First-principles data

Formula  Space group  Case  Theory  Calculated band gap [eV]
GaAl₂As₃  P3m1, No. 156  under biaxial strain of +2.4% in the (0001) plane  r2SCAN+D3(BJ)  1.19